Calculated properties

Q: What does G0W0@r2SCAN + r2SCAN relaxation energies give for interstitial boron (B_i) in HZO [Cmmm] (remark: a lower state may be missing; an unsure finite-size correction; the carriers may be the host's own; a charge may not be stable; the host's gap may be too narrow; the carriers probably lie mostly on the host's atoms; not converged with the cell's size; not checked against measurements)?
A: The transition level above valence band (-4/-5) is 5.12 eV.

Task: estimate the dielectric-dependent range-separated hybrid r2SCAN result for OH on P's site in free-standing monolayer phosphorene (remark: such values missed their lab check).
Answer: transition level above valence band (0/-1) 2.35 eV, transition level below conduction band (0/-1) -0.20 eV and transition level relative to the vacuum level (0/-1) -3.41 eV

Q: What does DD-RSH-CAM give for interstitial C in HfSiO4 [I41/amd] (remark: a lower state may be missing; this method missed its lab check)?
A: The transition level above valence band (+4/+2) is 4.32 eV, the transition level below conduction band (+4/+2) is 4.55 eV, the transition level above valence band (+2/0) is 4.57 eV, the transition level below conduction band (+2/0) is 4.29 eV, the transition level above valence band (0/-1) is 5.42 eV and the transition level below conduction band (0/-1) is 3.45 eV.

Q: What does DFT-r2SCAN give for one extra Zn atom in porous carbon-doped silicon oxide (SiCOH) with two methyl groups for each three Si (most stable site in each amorphous cell, cell-averaged) (remark: not checked against measurements; the glass is a bond-switching model)?
A: The transition level above valence band (+2/+1) is 1.95 eV and the transition level above valence band (+1/0) is 2.04 eV.

Task: estimate the r2SCAN+rVV10 with spin–orbit coupling result for Cr-doped 2H-WS2 monolayer (free-standing) with Cr replacing W and a neighbouring adsorbed H atom (remark: such values missed their lab check).
Answer: transition level above valence band (+1/0) -0.04 eV, transition level below conduction band (+1/0) 1.75 eV, transition level relative to the vacuum level (+1/0) -5.76 eV, transition level above valence band (0/-1) 1.48 eV, transition level below conduction band (0/-1) 0.23 eV and transition level relative to the vacuum level (0/-1) -4.24 eV

Q: What does DFT-HSE06 give for N on O's site in amorphous Ga-Zn oxide (Ga:Zn = 2:1) (at an O site originally bonded to Ga at 1.94 Å, Zn at 1.97 Å, Zn at 1.98 Å, Ga at 2.13 Å) (remark: a learned potential made the glass; not checked against measurements, and a related check on crystals missed; one site in one model)?
A: The transition level above valence band (+1/-1) is 1.17 eV.

Task: estimate the G0W0@r2SCAN + r2SCAN relaxation energies result for substitutional antimony on the gallium site (SbGa) in GaAl7N8 [Cm] (ordered alloy) (remark: an unsure finite-size correction; a charge may not be stable; the host's gap may be too narrow; not converged with the cell's size; not checked against measurements).
Answer: transition level above valence band (+2/+1) 3.43 eV

Task: estimate the r2SCAN+rVV10 with spin–orbit coupling result for a lone Al adatom on free-standing Cairo-pentagonal monolayer PdSe2 (remark: such values missed their lab check).
Answer: transition level above valence band (+1/0) 0.46 eV, transition level below conduction band (+1/0) 1.14 eV, transition level relative to the vacuum level (+1/0) -5.14 eV, transition level above valence band (0/-1) 1.10 eV, transition level below conduction band (0/-1) 0.51 eV and transition level relative to the vacuum level (0/-1) -4.51 eV

Q: What does DFT-HSE06 give for interstitial ruthenium (Ru_i) in α-arsenic selenide (remark: a lower state may be missing; less sure for a partly filled d or f shell; this method missed its lab check)?
A: The transition level above valence band (0/-2) is 1.43 eV and the transition level below conduction band (0/-2) is 0.63 eV.

Task: estimate the G0W0@r2SCAN + r2SCAN+rVV10 relaxation energies result for interstitial tungsten (W_i) in rhombohedral molybdenum disulphide (remark: a lower state may be missing; spin-orbit coupling matters here, and is left out; less sure for a partly filled d or f shell; not converged with the cell's size; not checked against measurements).
Answer: transition level above valence band (+2/+1) 0.44 eV and transition level above valence band (+1/0) 0.95 eV

Task: estimate the dielectric-dependent range-separated hybrid r2SCAN result for Si substituting for Ga in free-standing monolayer GaSe (remark: one charge is never the lowest in HSE06 (negative U); such values missed their lab check).
Answer: transition level above valence band (+1/0) 2.60 eV, transition level below conduction band (+1/0) 1.14 eV, transition level relative to the vacuum level (+1/0) -4.19 eV, transition level above valence band (0/-1) 2.56 eV, transition level below conduction band (0/-1) 1.18 eV and transition level relative to the vacuum level (0/-1) -4.24 eV

Task: estimate the r2SCAN with HSE06 band edges result for Cr on Si's site in 3C-SiC [F-43m] (remark: less sure for a partly filled d or f shell; a charge may not be stable; this method missed its lab check).
Answer: transition level above valence band (+2/+1) 0.15 eV and transition level below conduction band (+2/+1) 2.08 eV